We ran GGA-PBEsol on In2B3AsBi4 (#160) (remark: without LO-TO splitting) and found that its top optical phonon is 591 cm-1. When W3VSi2C6 (#156) is calculated with GGA-PBEsol (remark: without LO-TO splitting), the top optical phonon is 769 cm-1.